Simulation summary

HgCd3TeS3 in Cm, no. 8 / r2SCAN+rVV10 / volume: 27.3 Å³/atom
Ca16La7BeSb8O48 in P1, no. 1 / r2SCANh (remark: the magnetic order is undecided) / largest atomic moment: 0.64 μB
Zr2MnSb3 in P-4m2 / DFT-r2SCAN / density: 7.25 g/cm³ / energy above competing phases: 87 meV/atom / cohesive energy: 4.24 eV/atom / states at Fermi level: 0.51 per eV per atom
Ba2Pt3O8 in R-3m, no. 166 / DFT-HSE06 / theoretical least direct gap: 2.11 eV
Fe3B2 in P4/mbm, no. 127 / DFT-r2SCAN / shear modulus: 159 GPa / Young's modulus: 389 GPa
CdTeI6 in R3, no. 146 / the study of doping limits (r2SCAN+rVV10, against HSE06's band edges) / p-type doping limit above the valence-band top: 0.66 eV / n-type doping limit below the conduction-band bottom: 0.98 eV / lower doping limit: 0.66 eV
Hg2Mo3I7Br in P-1 / r2SCAN+rVV10 / bulk modulus: 16 GPa
Na2ThOs4Si2P2 in Immm, no. 71 / DFT-r2SCAN / magnetic moment: 0.00 μB/atom
Mg2IrO4 in Imma, no. 74, (211)-oriented surface / DFT-r2SCAN / surface energy: 1.57 J/m2
tetragonal Cu2S, element: Cu, temperature: 600, vacancies: 0 / PET-MAD corrected by r2SCAN, by classical dynamics / log tracer diffusion coefficient of Cu (or its upper limit) at 600 K in the perfect crystal: -4.93 log₁₀ of cm²/s / log10 of Cu's ionic conductivity (or its upper limit) at 600 K in the perfect crystal, in dynamics under a potential corrected by DFT: 0.62 S/cm / activation energy of Cu's diffusion in the perfect crystal, in dynamics under a potential corrected by DFT: 0.19 eV
Ca5Zn3Ge4O16 in P-1, no. 2, (001)-oriented surface / DFT-r2SCAN / surface energy: 1.18 J/m2
Y5Ru3 in P63/mcm, no. 193 / DFT-r2SCAN (remark: the magnetic order is undecided) / largest atomic moment: 0.06 μB / magnetisation: 0.02 T / size of the spin polarisation at Fermi level: 8 % / lead of parallel spins over the best other order: 1 meV per magnetic atom
ZrAuGa in P-6m2, no. 187 / DFT-r2SCAN / density: 10.70 g/cm³ / energy above competing phases: -37 meV/atom / cohesive energy: 4.65 eV/atom / states at Fermi level: 0.30 per eV per atom
Sc2Te3 in R-3m / r2SCAN+D4 / formation energy: -1.39 eV/atom
Ti7Co6Sn7 in R3, no. 146 / DFT-r2SCAN / density: 6.99 g/cm³ / energy above competing phases: 98 meV/atom / cohesive energy: 4.47 eV/atom
InAl3N4 in Cm / DFT-r2SCAN / magnetic moment: 0.00 μB/atom
LiCr2N3 in P-3m1, no. 164 / DFT-HSE06 / theoretical band gap: 0.00 eV
Li2MnHfO4 in P4122, no. 91, (001)-oriented surface / r2SCAN+U / surface energy: 0.95 J/m2
TaW2Mo5Ge4Si12 in P4/mmm / DFT-r2SCAN / shear modulus: 181 GPa / Young's modulus: 421 GPa
RbIn3Ga2O8 in R-3m, no. 166 / DFT-r2SCAN / formation energy: -1.88 eV/atom
V5S8 in P2/m, no. 10 / DFT-r2SCAN / bulk modulus: 41 GPa
Ta4MoC5 in P63/mmc, no. 194, hydrogen in an interstitial position / DFT-r2SCAN / binding energy of one added H atom: -1.61 eV / volume that one added H atom takes up: 2.4 Å³ / change of the cell's net moment with one H atom added: 0.00 μB
Mg2VS3 in P-3m1, no. 164 / r2SCAN+rVV10 / largest atomic moment: 2.40 μB / magnetisation: 0.11 T / lead of parallel spins over the best other order: -165 meV per magnetic atom
LiGaGe3P4 in P21/m / r2SCAN, with faces that a learned potential relaxed and DFT didn't / formation energy of a 5 nm particle, from slabs that a learned potential relaxed and DFT didn't: -0.129 eV per atom